Computed values

- K2HgSe2 in C2/m, no. 12: r²SCAN+rVV10 field gradient Vzz (Hg) -72.8 ×10²¹ V/m², field gradient's asymmetry (Hg) 0.04
- Hf2MnCu in P4/mmm, no. 123: r²SCAN + spin-orbit coupling orbital moments (spins along c, Hf) -0.074 μB, orbital moments (spins along c, Cu) 0.012 μB, orbital moments (spins along a, Hf) -0.049 μB